DFT results

DFT (PBEsol) gives Sc2S2O6ClF [Pm] (remark: doubtful) a me* of 1.87 m_0.

r2SCAN meta-GGA gives GaTlLi₂Te₄ [No. 82] (remark: doubtful) a me* of 0.49 m_0.

r2SCAN meta-GGA gives Li₂RbCsSe₂ [No. 99] a me* of 0.29 m_0.

rSCAN gives BaLi₂Se₂ [No. 139] (remark: doubtful) a me* of 0.50 m_0.

r2SCAN meta-GGA predicts that ZnCu₂I₄ [No. 111] (remark: doubtful) has a me* of 0.26 m_0.

r2SCAN meta-GGA predicts that TlNaSeTe [No. 24] has a me* of 0.21 m_0.

GLLB-SC predicts that Mg₃PbSSe₃ [No. 25] has a me* of 0.54 m_0.

HLE17 gives CrGaNbVO8 [Cm] a me* of 3.48 m_0.

DFT (PBEsol) gives CaTlO6Cl [P312] a me* of 0.43 m_0.

r2SCAN meta-GGA gives YRbSSe [No. 160] a me* of 0.55 m_0.

r²SCAN+D3(BJ) gives Lu₂Si₂O₇ [No. 14] a me* of 0.47 m_0.

DFT-LDA predicts that Al3P2As [Imm2] (remark: doubtful) has a me* of 0.31 m_0.

DFT (PBEsol) gives Sc₂Se₃ [No. 11] (remark: doubtful) a me* of 0.68 m_0.

DFT-LDA gives ordered In₀.₅Ga₀.₅F₃ [No. 148] a me* of 0.47 m_0.

r2SCAN meta-GGA predicts that MgSiO₃ [No. 155] has a me* of 0.40 m_0.

r2SCAN meta-GGA gives CdBi2Te2Se2 [C2] a me* of 0.18 m_0.

r2SCAN meta-GGA predicts that Ba2La2Ag2SeS5 [Cm] has a me* of 0.50 m_0.

MVS predicts that NbYMg₂O₆ [No. 146] (remark: doubtful) has a me* of 2.19 m_0.

TASK gives ThLi₂GeSeS₃ [No. 6] a me* of 0.76 m_0.

DFT (PBEsol) predicts that vacancy-ordered double perovskite Cs₂TeCl₆ [No. 225] has a me* of 0.61 m_0.

HSE06 hybrid DFT predicts that MoMgO₄ [No. 141] has a me* of 1.49 m_0.

r2SCAN meta-GGA predicts that Ir₄As₄Se₃S [No. 146] has a me* of 0.75 m_0.

DFT (PBEsol) predicts that InAcSe₂ [No. 166] has a me* of 0.64 m_0.

DFT (PBEsol) gives HfY₂MgO₆ [No. 148] a me* of 0.61 m_0.

DFT-LDA predicts that AlGaTeSSe [No. 1] has a me* of 0.29 m_0.

TM predicts that KTlZn2F6 [Fm-3m] has a me* of 0.75 m_0.

r2SCAN meta-GGA predicts that Zn₄SSeTe₂ [No. 156] has a me* of 0.15 m_0.

DFT-LDA gives Mg₂NaRbAs₂ [No. 99] a me* of 0.11 m_0.

r2SCAN meta-GGA gives InSb₂O₄Br [No. 123] a me* of 0.26 m_0.

r2SCAN meta-GGA gives AlInCu₂O₄ [No. 12] a me* of 0.54 m_0.

r²SCAN+D3(BJ)-ATM gives VTa₃Zn₆O₁₆ [No. 8] (remark: doubtful) a me* of 8.51 m_0.

DFT-LDA predicts that BiScK₂Te₄ [No. 10] (remark: doubtful) has a me* of 0.77 m_0.